Task: estimate the r2SCAN+rVV10 result for SnGe₃S₄ (Pm).
Answer: ⟨dNN⟩ (S site, 3-fold coordination) 2.485 angstrom

Task: estimate the r2SCAN+D3(BJ) result for TaNbCS₂ (C2/m).
Answer: ⟨dNN⟩ (S site, 3-fold coordination) 2.482 angstrom